DFT results

With r²SCAN, we obtain for TiAs2 (space group P6422) (remark: doubtful) a density of states within about 0.2 eV of the Fermi level of 0.508 states/eV per atom.
Calculations on BiInSb2Te6 (space group Imm2) with MS-B86bl yield a density of states within about 0.2 eV of the Fermi level of 0.457 states/eV per atom.
With r²SCAN, we obtain for NbWMo2 (space group P4/mmm) a density of states within about 0.2 eV of the Fermi level of 0.453 states/eV per atom, a mean Fermi velocity of 7.533 10⁵ m/s, a Drude plasma energy (mean over directions) of 7.563 eV, a Drude plasma energy (in the basal plane) of 7.573 eV, a Drude plasma energy (along c) of 7.544 eV and a resistivity times mean free path, ρλ (mean over directions) of 8.164 10⁻¹⁶ Ω m².
Calculations on ordered Sn0.5Ge0.5 (space group C2/m) with optB86b-vdW yield a density of states within about 0.2 eV of the Fermi level of 0.046 states/eV per atom.
Calculations on TaMo2S2Se4 (space group P3m1) with optB88-vdW yield a density of states within about 0.2 eV of the Fermi level of 0.500 states/eV per atom.
Calculations on Sc2RuCd2 (space group I4/mmm) (using the Sc2RuZn2 cell parameters) with HSE06 yield a density of states within about 0.2 eV of the Fermi level of 0.241 states/eV per atom.
Calculations on Y2RhNi (space group P4/mmm) with r²SCAN (remark: doubtful) yield a density of states within about 0.2 eV of the Fermi level of 0.508 states/eV per atom.
Calculations on Y2AuCuGe2 (space group P3m1) with GGA-PBEsol yield a density of states within about 0.2 eV of the Fermi level of 0.219 states/eV per atom, a shear modulus (Hill average) of 57.25 GPa, a Young's modulus (Hill average) of 144.6 GPa, an elastic constant C11 of 194.8 GPa, an elastic constant C12 of 85.45 GPa and an elastic constant C13 of 65.46 GPa.
Calculations on RhPt2 (space group P-3m1) with GGA-PBEsol yield a density of states within about 0.2 eV of the Fermi level of 1.779 states/eV per atom, a mean Fermi velocity of 3.697 10⁵ m/s, a shear modulus (Hill average) of 103.2 GPa, a Young's modulus (Hill average) of 277.0 GPa, an elastic constant C11 of 435.9 GPa and an elastic constant C12 of 231.6 GPa.
Calculations on ScHfIrAg (space group F-43m) with GGA-PBEsol yield a density of states within about 0.2 eV of the Fermi level of 0.739 states/eV per atom, a mean Fermi velocity of 4.009 10⁵ m/s, a shear modulus (Hill average) of 40.52 GPa, a Young's modulus (Hill average) of 111.9 GPa, an elastic constant C11 of 187.5 GPa and an elastic constant C12 of 139.6 GPa.
Calculations on SrLa2AlN (space group P4/mmm) with GGA-PBEsol yield a density of states within about 0.2 eV of the Fermi level of 0.662 states/eV per atom, a shear modulus (Hill average) of 39.33 GPa, a Young's modulus (Hill average) of 97.24 GPa, an elastic constant C11 of 126.8 GPa, an elastic constant C12 of 41.91 GPa and an elastic constant C13 of 28.12 GPa.
Calculations on HfVN2 (space group Pmmn) with r2SCAN+SOC (remark: not the ground state; doubtful) yield a density of states within about 0.2 eV of the Fermi level of 0.581 states/eV per atom.